| Compound | System | Functional | Remark | Result |
|---|---|---|---|---|
| Si-H/NH-terminated β-Si3N4(0001) at 6.0 and 6.0 nm⁻² respectively | etch step (*N)2(*NH)SiH + H2O(g) → (*N)2SiH(OH)···*NH2 (H2O adding across the Si-N back bond (to *NH)), periodic slab with a lateral area of 1.50 nm² | r2SCAN+rVV10 | charges from the smooth valence density | net Bader charge on the atoms originating from the gas at the transition state -0.16 e; total Bader charge of the gas-derived atoms in the adsorbed product state -0.33 e |
| α-cristobalite SiO2(101) surface with 4.9 single silanols/nm² | etch step (*O)3SiF + HF(g) → (*O)2SiF2 + *OH (HF breaking the Si-O back bond; biaxially strained by +4%), periodic slab with a lateral area of 1.76 nm² | r2SCAN+rVV10 | charges from the smooth valence density | net Bader charge on the atoms originating from the gas at the transition state -0.10 e; total Bader charge of the gas-derived atoms in the adsorbed product state -0.16 e |
| clean GaP(110) | reaction NH3(g) → NH2* + H* (dissociative adsorption; NH2 goes to the Ga atom and H to the P atom) at two bonded surface atoms (bare Ga and bare P), 1.25 nm² cell | r2SCAN+rVV10 | charges from the smooth valence density | net Bader charge on the gas-derived atoms at the transition state -0.32 e; total Bader charge of the atoms that came from the gas, with the products adsorbed -0.94 e |
| monolayer MoS2, with one top S in 16 missing | etch step O2(g) → O (on 1 Mo and 1 S) + O (on 3 Mo) (O2 breaking its O-O bond), 1.40 nm² cell | r2SCAN+rVV10 | charges from the smooth valence density | net Bader charge on the atoms originating from the gas at the transition state -1.51 e; total Bader charge of the gas-derived atoms in the adsorbed product state -2.17 e |